Q: What does DFT-PBEsol give for Zr2InAl (I-4m2)?
A: The calculated band-gap energy is 0.00 eV.